Simulation summary

Au5/Al(111), adsorption only, no surface reaction by RPBE (remark: the same calculation in r2SCAN+rVV10 missed its lab check; a larger cell may hold a lower, longer shape) => energy of the heaped or upright form less the flat-lying form 0.47 eV
4-atom Ir cluster on a single sheet of h-BN, adsorption only, no surface reaction by HSE06+D3(BJ)//r²SCAN+rVV10 (remark: the same calculation in r2SCAN+rVV10 missed its lab check; the flat form may be barely stable, or a saddle; the flat form isn't level) => energy of the heaped or upright form less the flat-lying form -0.91 eV
Al_6/β-Mo2N(001) (bare surface), adsorption only, no surface reaction by PBEsol (remark: the same calculation in r2SCAN+rVV10 missed its lab check) => energy of the heaped or upright form less the flat-lying form 0.91 eV
Ag4 cluster adsorbed on the bare (100) surface of distorted cubic TaN, adsorption only, no surface reaction by RPBE (remark: the same calculation in r2SCAN+rVV10 missed its lab check; a soft, vacancy-free slab, unlike the real crystal) => energy of the heaped or upright form less the flat-lying form 0.26 eV
4-atom Ag cluster on Ru(0001), with a full layer of H in fcc hollows, adsorption only, no surface reaction by r²SCAN+rVV10 (remark: this method missed its lab check) => energy of the heaped or upright form less the flat-lying form -0.20 eV
Ag4/Pt(111), adsorption only, no surface reaction by PBEsol (remark: the same calculation in r2SCAN+rVV10 missed its lab check) => energy of the heaped or upright form less the flat-lying form 0.69 eV
4-atom rhodium nucleus on the clean AlN(10-10) surface, adsorption only, no surface reaction by rev-vdW-DF2 (remark: the same calculation in r2SCAN+rVV10 missed its lab check; a larger cell may hold a lower, longer shape) => energy of the heaped or upright form less the flat-lying form 0.50 eV
a 2-atom Mo cluster on fluorinated α-Al2O3(0001), with 15.3 bridging F per nm², unreacted with the surface by r²SCAN+rVV10 (remark: this method missed its lab check) => energy of the heaped or upright form less the flat-lying form 0.01 eV